Fe5Ge3 in C2/c, Co incorporated on the Fe sublattice (Co_Fe) (site 1 of 3), site fraction 1/20 by PBEsol+DMFT → largest lasting moment of a d shell in the paramagnet 2.000 μB, largest instantaneous moment of a d shell 2.397 μB
Ag2Al (001) in C2/c, 4.6-Å-thick slab by EAM (force field) (remark: doubtful) → surface energy 0.96 J/m²
HfTiSnS6 in Cm by r²SCAN → electron effective mass 0.70 electron masses
SrFe2In3 in Cmcm, Ru incorporated on the Fe sublattice (Ru_Fe), site fraction 1/8 by HSE (remark: not the ground state) → substitution energy -0.41 eV
Mg3Au2In (101) in P4/mmm, 9.4-Å-thick slab by r2SCAN+D3(BJ)-ATM (remark: doubtful) → density of states within about 0.2 eV of the Fermi level 0.314 states/eV per atom
K4Ba4Hg4BiSb3 in P-43m by SevenNet-l3i5 (machine-learned potential) → shear modulus (Hill average) 6.02 GPa, Young's modulus (Hill average) 16.33 GPa, highest zone-centre vibration of the computed cell 107.3 cm⁻¹, energy of mixing from KBaHgBi and KBaHgSb in the F-43m structure -0.551 meV/atom, Poisson's ratio (Hill average) 0.357, longitudinal speed of sound in a polycrystal 2.192 km/s
Sc4CoSb in C2/c, (001) surface, 12.6 Å film by r2SCAN+rVV10 → work function 3.28 eV
Y2GaSi2 in P4/mbm, neutral Y antisite on the Ga site (Y_Ga), supercell of 30 atoms by HSE → density of states within about 0.4 eV of the Fermi level 0.327 states/eV per atom